{"formula": "CHCH2CH2C* → CCH2CH2C* + H* on Ru(0001)", "xc": "rev-vdW-DF2", "C-H distance in the transition state (breaking bond) [Å]": 1.53, "magnitude of the transition state's imaginary frequency (rigid slab) [cm-1]": 709, "net Bader charge on the adsorbate in the transition state [e]": -0.80, "zero-point correction to the forward barrier [eV]": -0.09}
{"formula": "elementary step CH3NCH2* → CH3NCH* + H* at the Al/Ni-terminated (110) surface of NiAl", "xc": "rev-vdW-DF2", "C-H distance in the transition state (breaking bond) [Å]": 1.61, "magnitude of the transition state's imaginary frequency (rigid slab) [cm-1]": 753, "net Bader charge on the adsorbate in the transition state [e]": -1.16, "zero-point correction to the forward barrier [eV]": -0.14}
{"formula": "elementary step CH3CHCHC* → CH3CCHC* + H* at the Co/Si-terminated (100) surface of CoSi", "xc": "rev-vdW-DF2", "C-H distance in the transition state (breaking bond) [Å]": 1.75, "magnitude of the transition state's imaginary frequency (rigid slab) [cm-1]": 439, "net Bader charge on the adsorbate in the transition state [e]": -1.85, "zero-point correction to the forward barrier [eV]": -0.17}
{"formula": "the reaction Ir(C2H4)2(acac)* + O* → Ir(CH3C(O)CC(CH3)O)(C2H4)2* + OH* on Ir(111)", "case": "acac: acetylacetonate", "xc": "rev-vdW-DF2", "remark": "the barrier may be too low, as DFT didn't follow the whole path", "C-H distance in the transition state (breaking bond) [Å]": 1.48, "H-O distance in the transition state (forming bond) [Å]": 1.15, "magnitude of the transition state's imaginary frequency (rigid slab) [cm-1]": 1084, "net Bader charge on the adsorbate in the transition state [e]": -0.65, "zero-point correction to the forward barrier [eV]": -0.17}
{"formula": "cyclo[CCHCH(O)CHCH]_ads → cyclo[CCCH(O)CHCH]_ads + H_ads at the molybdenum (321) surface", "xc": "rev-vdW-DF2", "C-H distance in the transition state (breaking bond) [Å]": 1.42, "magnitude of the transition state's imaginary frequency (rigid slab) [cm-1]": 788, "net Bader charge on the adsorbate in the transition state [e]": -2.17, "zero-point correction to the forward barrier [eV]": -0.14}
{"formula": "reaction Rh(Cp)* → Rh(cyclo[CCHCHCHCH])* + H* on Rh(211)", "xc": "rev-vdW-DF2", "C-H distance in the transition state (breaking bond) [Å]": 1.66, "magnitude of the transition state's imaginary frequency (rigid slab) [cm-1]": 806, "net Bader charge on the adsorbate in the transition state [e]": -0.11, "zero-point correction to the forward barrier [eV]": -0.17}
{"formula": "the reaction CH3CHCH* → CH3CCH* + H* on Si-terminated NiSi2(111)", "xc": "rev-vdW-DF2", "C-H distance in the transition state (breaking bond) [Å]": 1.79, "magnitude of the transition state's imaginary frequency (rigid slab) [cm-1]": 924, "net Bader charge on the adsorbate in the transition state [e]": -1.63, "zero-point correction to the forward barrier [eV]": -0.19}
{"formula": "the reaction CH3CH* → CH3C* + H* on Al-terminated RuAl(100)", "xc": "rev-vdW-DF2", "C-H distance in the transition state (breaking bond) [Å]": 1.93, "magnitude of the transition state's imaginary frequency (rigid slab) [cm-1]": 590, "net Bader charge on the adsorbate in the transition state [e]": -1.73, "zero-point correction to the forward barrier [eV]": -0.14}
{"formula": "elementary step C2H5* → CH3CH* + H* at the Al/Sc-terminated (111) surface of Al3Sc", "xc": "rev-vdW-DF2", "C-H distance in the transition state (breaking bond) [Å]": 1.61, "magnitude of the transition state's imaginary frequency (rigid slab) [cm-1]": 1121, "net Bader charge on the adsorbate in the transition state [e]": -1.43, "zero-point correction to the forward barrier [eV]": -0.16}
{"formula": "the reaction cyclo[CH2CH2CH2CH2CH]* → cyclo[CH2CH2CH2CHCH]* + H* on Ru/Si-terminated CsCl-type RuSi(110)", "xc": "rev-vdW-DF2", "C-H distance in the transition state (breaking bond) [Å]": 1.57, "magnitude of the transition state's imaginary frequency (rigid slab) [cm-1]": 743, "net Bader charge on the adsorbate in the transition state [e]": -0.11, "zero-point correction to the forward barrier [eV]": -0.14}
{"formula": "CHCHCHCHCHO* → CHCHCCHCHO* + H* on Cu(111)", "xc": "rev-vdW-DF2", "C-H distance in the transition state (breaking bond) [Å]": 1.70, "magnitude of the transition state's imaginary frequency (rigid slab) [cm-1]": 974, "net Bader charge on the adsorbate in the transition state [e]": -1.03, "zero-point correction to the forward barrier [eV]": -0.16}
{"formula": "CH3CH(CH)NC(CH3)NCH(CH3)CH3* → CH3CH(CH)NC(CH3)NCH(CH2)CH3* + H* on Co(0001)", "xc": "rev-vdW-DF2", "C-H distance in the transition state (breaking bond) [Å]": 1.57, "magnitude of the transition state's imaginary frequency (rigid slab) [cm-1]": 956, "net Bader charge on the adsorbate in the transition state [e]": -1.07, "zero-point correction to the forward barrier [eV]": -0.17}